{"formula": "antimony–tungsten neutral-atom pair in isolation", "case": "collision treated classically, repulsive wall only, lowest state found, as a function of relative translational energy", "xc": "scalar-relativistic Hartree-Fock", "remark": "not checked against measurements", "momentum-transfer cross section at 100 eV [Å²]": 5.85, "momentum-transfer cross section at 300 eV [Å²]": 3.70, "momentum-transfer cross section at 1000 eV [Å²]": 2.10, "momentum-transfer cross section at 3000 eV [Å²]": 1.18}
{"formula": "arsenic–tantalum neutral-atom pair in isolation", "case": "collision treated classically, repulsive wall only, lowest state found, as a function of relative translational energy", "xc": "scalar-relativistic PBE0", "remark": "not checked against measurements", "momentum-transfer cross section at 100 eV [Å²]": 4.68, "momentum-transfer cross section at 300 eV [Å²]": 2.99, "momentum-transfer cross section at 1000 eV [Å²]": 1.68, "momentum-transfer cross section at 3000 eV [Å²]": 0.947}